We ran optB88-vdW on a neutral Pt-on-Pd antisite (Pt<sub>Pd</sub>) in monoclinic PdPtGe<sub>2</sub> (P2<sub>1</sub>) (32-atom supercell) and found that its density of states within about 0.4 eV of the Fermi level is 0.315 states/eV per atom.
When monoclinic IrZr<sub>3</sub>Hf<sub>4</sub>Si<sub>8</sub> (Pm) is calculated with DFT-r2SCAN, the density of states within about 0.4 eV of the Fermi level is 0.376 states/eV per atom.
We ran DFT (LDA) on a neutral Te vacancy (site 3 of 3) in V2SeTe3 (P3m1) (24-atom cell) and found that its density of states within about 0.4 eV of the Fermi level is 0.681 states/eV per atom, its spin polarisation near the Fermi level is -7.67 %, its net spin moment of the cell is 3.312 μB and its largest spin moment on one atom is 1.032 μB.
We ran DFT-PBEsol on a Nb-for-Ti substitution (Nb<sub>Ti</sub>) (site 1 of 2) in rhombohedral Ti<sub>3</sub>ScN<sub>4</sub> (R-3m) (16.7% Nb doping) and found that its density of states within about 0.4 eV of the Fermi level is 0.348 states/eV per atom.
We ran DFT-PBE on a Ga-for-Pt substitution (Ga<sub>Pt</sub>) in triclinic PtIr<sub>7</sub> (P-1) (1 out of 4) and found that its density of states within about 0.4 eV of the Fermi level is 1.019 states/eV per atom.
When a neutral Si-site vacancy (V<sub>Si</sub>) (site 3 of 4) in tetragonal Si<sub>7</sub>C (P-4m2) (32-atom supercell) is calculated with DFT-PBE, the density of states within about 0.4 eV of the Fermi level is 0.195 states/eV per atom.
When trigonal Al<sub>2</sub>WHf<sub>3</sub>C<sub>2</sub> (P3m1) is calculated with DFT-PBE, the density of states within about 0.4 eV of the Fermi level is 0.345 states/eV per atom.
We ran DFT-r2SCAN on a Ge-for-Al substitution (Ge<sub>Al</sub>) in AlNb<sub>2</sub>C MAX phase (P6<sub>3</sub>/mmc) (1 out of 8) and found that its density of states within about 0.4 eV of the Fermi level is 0.351 states/eV per atom.
When a neutral Sb-site vacancy (V<sub>Sb</sub>) in trigonal GaIn<sub>2</sub>As<sub>2</sub>Sb (P3m1) (24-atom supercell) is calculated with LAK, the density of states within about 0.4 eV of the Fermi level is 0.121 states/eV per atom.
When PtPdGeSi (Pmn21) is calculated with DFT-PBEsol, the density of states within about 0.4 eV of the Fermi level is 0.265 states/eV per atom.
We ran DFT-PBEsol on triclinic Sn<sub>3</sub>AuPt<sub>3</sub>La<sub>2</sub>Si (P1) and found that its density of states within about 0.4 eV of the Fermi level is 0.489 states/eV per atom and its energy of mixing from La2Pt3AuSi4 and La2Pt3AuSn4 in the C2 structure is 22.39 meV/atom.
When an Ag-for-Cd substitution (Ag<sub>Cd</sub>) (next to 3 S and 3 Se) in trigonal Mg<sub>2</sub>Cd<sub>4</sub>S<sub>3</sub>Se<sub>3</sub> (P-3m1) (25% Ag doping) is calculated with DFT-PBE (remark: doubtful), the density of states within about 0.4 eV of the Fermi level is 0.316 states/eV per atom.
When YC2 (Immm) (under +1% of biaxial strain in the (100) plane) is calculated with DFT-PBE, the density of states within about 0.4 eV of the Fermi level is 0.268 states/eV per atom.
When a Ca-for-Sr substitution (Ca<sub>Sr</sub>) in hexagonal PtSrAs (P6<sub>3</sub>/mmc) (25% Ca doping) is calculated with DFT (LDA) (remark: doubtful), the density of states within about 0.4 eV of the Fermi level is 0.549 states/eV per atom.
When orthorhombic ordered Zr<sub>0.5</sub>Ti<sub>0.5</sub>Si<sub>2</sub> (F222) is calculated with SCAN, the density of states within about 0.4 eV of the Fermi level is 0.338 states/eV per atom.
When a neutral Mo-site vacancy (V<sub>Mo</sub>) (site 2 of 2) in hexagonal Mo<sub>3</sub>TiS<sub>8</sub> (P-6m2) (36-atom supercell) is calculated with LAK, the density of states within about 0.4 eV of the Fermi level is 0.349 states/eV per atom.
We ran DFT-PBEsol on tetragonal Sn<sub>5</sub>Na (P-42<sub>1</sub>m) (remark: doubtful) and found that its density of states within about 0.4 eV of the Fermi level is 0.246 states/eV per atom.
We ran DFT-PBEsol on Mo substituting for Zr in ZrTi2N3 (I4/mmm) (1 in 5) and found that its density of states within about 0.4 eV of the Fermi level is 0.408 states/eV per atom.
We ran DFT-PBE on a neutral Ta-site vacancy (V<sub>Ta</sub>) in hexagonal ordered Ta<sub>0.5</sub>Nb<sub>0.5</sub>N (P-6m2) (36-atom supercell) and found that its density of states within about 0.4 eV of the Fermi level is 0.231 states/eV per atom.
We ran RPBE on TiInO3 (R3c) and found that its density of states within about 0.4 eV of the Fermi level is 0.473 states/eV per atom, its spin polarisation near the Fermi level is 60.86 % and its largest spin moment on one atom is 0.591 μB.
When a Bi-for-Te substitution (Bi<sub>Te</sub>) (2-fold site) in monoclinic Sb<sub>2</sub>STe<sub>2</sub> (C2/m) (8.33% Bi doping) is calculated with PBE+D3(BJ) (remark: doubtful: it relaxed to a cell whose proportions differ from the given one's by over 8%), the density of states within about 0.4 eV of the Fermi level is 0.175 states/eV per atom.
We ran optB88-vdW on Pt2Se3Te (P3m1) and found that its density of states within about 0.4 eV of the Fermi level is 0.325 states/eV per atom.
We ran TPSS on HfVO4 (F222) (remark: doubtful: the cells may be in different spin or electronic states, so their differences needn't come from the stated change) and found that its density of states within about 0.4 eV of the Fermi level is 0.379 states/eV per atom, its spin polarisation near the Fermi level is 95.13 % and its largest spin moment on one atom is 1.004 μB.
We ran DFT-PBE on a neutral Ge-site vacancy (V<sub>Ge</sub>) (site 2 of 4) in triclinic ordered WGe<sub>0.8</sub>Si<sub>1.2</sub> (P1) (30-atom supercell) and found that its density of states within about 0.4 eV of the Fermi level is 0.318 states/eV per atom.
We ran DFT-PBE on a Zn-for-Al substitution (Zn<sub>Al</sub>) (next to 3 Al and 11 Li) in monoclinic Al<sub>4</sub>Li<sub>5</sub> (C2/m) (1 out of 32) and found that its density of states within about 0.4 eV of the Fermi level is 0.166 states/eV per atom.
When HfZrTi2Si8 (Cm) is calculated with WC, the density of states within about 0.4 eV of the Fermi level is 0.292 states/eV per atom.
We ran WC on a neutral Mg vacancy in Mg2PtAg (P4/mmm) (32-atom cell) and found that its density of states within about 0.4 eV of the Fermi level is 0.315 states/eV per atom.
When a Se-for-P substitution (Se<sub>P</sub>) in cubic PtBaP (P2<sub>1</sub>3) (1 out of 8) is calculated with r²SCAN+rVV10, the density of states within about 0.4 eV of the Fermi level is 0.389 states/eV per atom.
We ran optB88-vdW on a Si-for-As substitution (Si<sub>As</sub>) in tetragonal GaLa<sub>6</sub>As (P4/mmm) (1 out of 4) and found that its density of states within about 0.4 eV of the Fermi level is 1.175 states/eV per atom.
When orthorhombic Sc<sub>2</sub>LaS<sub>3</sub> (Immm) is calculated with SCAN, the density of states within about 0.4 eV of the Fermi level is 0.527 states/eV per atom.
We ran DFT-PBE on a neutral Li vacancy in LiC6 (P6/mmm) (42-atom cell) (remark: doubtful) and found that its density of states within about 0.4 eV of the Fermi level is 0.165 states/eV per atom.
When As substituting for Si in Ti2SiGe (C2/m) (25% As) is calculated with DFT-PBE, the density of states within about 0.4 eV of the Fermi level is 0.616 states/eV per atom.